DFT results

compound & theory & remark & activation energy from the adsorbed reactant [eV] \\
\hline
the reaction CHCHC* → C2H2* + C* on Rh(100) & optB88-vdW//rev-vdW-DF2 & the same calculation in rev-vdW-DF2 missed its lab check & 0.41 \\